DFT results

r2SCAN+rVV10 gives tetragonal BaSc3Bi in I4/mmm a largest local moment of 0.64 Bohr magnetons, a volume magnetization μ0M of 0.06 T, an abs((N_↑ − N_↓)/(N_↑ + N_↓)) at EF of 12 % and an energy by which FM order is favored over the best competing order of -31 meV per magnetic atom. r²SCAN predicts that interstitial He in Y4Pt2N in Fd-3m (remark: in a cell of 28 atoms) has a He binding energy (one added atom) of -1.94 eV and a change in cell volume induced by one extra helium atom of 6.6 Å^3. r²SCAN predicts that monoclinic Y4Bi2O11 in C2 has a volume per atom of 13.4 Å³ per atom. G0W0 with spin-orbit coupling predicts that monoclinic Tl2Mg12Cd4InAlSe18 in Pm has a calculated bandgap energy of 2.46 eV. r²SCAN predicts that trigonal MgPdTeO6 in P321 has a volume per atom of 10.9 Å³ per atom. PET-OMat corrected by r2SCAN, by classical dynamics predicts that orthorhombic NaCrTiO4 in Pnma (remark: an upper limit) has a log₁₀ D*(Na) (value or upper bound, 600 K, 2% Na vacancies, MD with a DFT-corrected MLIP) of -7.83 cm²/s and a log Na-ion conductivity (or upper bound) at 600 K with 2% Na vacancies of -3.21 log₁₀ of S/cm. r²SCAN gives an orthorhombic PbIn2O5(100) slab in Cmcm a surface formation energy of 0.81 J/m^2. the study of doping limits (r2SCAN, against HSE06's band edges) predicts that monoclinic MgGa2SnN4 in Pc has a p-type pinning energy relative to the VBM of 1.32 eV, an n-type pinning energy below the CBM of 0.31 eV and a lower of the two doping limits, each measured into the gap from its band edge of 0.31 eV. r2SCAN+rVV10 predicts that cubic Hg3Ge23 in Pm-3n has a bulk modulus of 68 GPa. r²SCAN predicts that TbSiSe3 in R-3 has a volume per atom of 28.2 Å³ per atom. G0W0 from r2SCAN predicts that hexagonal RbScO2 in P63/mmc has a bandgap calculated with G0W0 of 6.00 eV. PBEsol gives Mg5Rh2Pt4Sn in P4/mmm a net spin moment of 0.00 μB per atom. r2SCAN+rVV10 gives CaGeAs in Cmcm a crystallographic density Dx of 4.15 g/cm3, a ΔE vs. competing phases of 175 meV/atom, a cohesive energy of 3.80 eV per atom and a total DOS at the Fermi energy of 0.23 per eV per atom. r²SCAN gives a neutral missing N atom in tetragonal Ni10Pd5In5N3 in P4/mmm (μ_N at the N-rich limit) an energy of formation of 0.43 eV. r²SCAN gives trigonal Cu2HfS3 in P31c an E_f of -1.03 eV per atom. r²SCAN gives monoclinic La6Ce3N10 in C2/m a ΔE vs. competing phases of 29 meV/atom. r²SCAN predicts that Ca3WO6 in P21/c has a shear modulus μ of 69 GPa and an E of 177 GPa. r2SCAN+rVV10 predicts that CsNO3 in R-3c has a crystallographic density Dx of 2.89 g/cm3, a ΔE vs. competing phases of 72 meV/atom and a cohesive energy of 3.89 eV per atom. Experimentally, CsNO3 (P31) has a density of 3.66 g/cm³ (298 K). r²SCAN gives monoclinic Cs2W3O8F4 in C2 a net spin moment of 0.00 μB per atom. r²SCAN predicts that rhombohedral Hf2Zr5B4N4 in R3m (remark: the magnetic order is undecided) has a largest local moment of 0.09 Bohr magnetons, a volume magnetization μ0M of 0.04 T and an abs((N_↑ − N_↓)/(N_↑ + N_↓)) at EF of 22 %. r2SCAN+rVV10 gives monoclinic K4MgS3 in C2/m a crystallographic density Dx of 1.80 g/cm3, a ΔE vs. competing phases of 125 meV/atom and a cohesive energy of 3.17 eV per atom. r2SCAN+U predicts that BaMn(SO4)2 in P321 has a shear modulus μ of 26 GPa and an E of 61 GPa. HSE06 predicts that Hg3As4O12I2 in P-1 has a calculated direct band gap of 2.14 eV and a calculated fundamental gap including spin–orbit effects of 1.84 eV. r²SCAN gives tetragonal ThAgAuInAl in P4/nmm a volume per atom of 21.7 Å³ per atom.